Simulation summary

r2SCAN meta-GGA gives Pr₂O₂Se (P-3m1) a mean phonon frequency (Pr) of 140 cm-1, a mean phonon frequency (O) of 372 cm-1 and a mean phonon frequency (Se) of 142 cm-1.
r²SCAN + SOC gives electrons in the conduction band of K(HF)(H₂PO₄) (P2₁/c) a Seebeck coefficient at 300 K (doping 1e+18 per cm³) of -412 μV/K, a Seebeck coefficient at 300 K (doping 1e+19 per cm³) of -220 μV/K and a Seebeck coefficient at 300 K (doping 1e+20 per cm³) of -72 μV/K.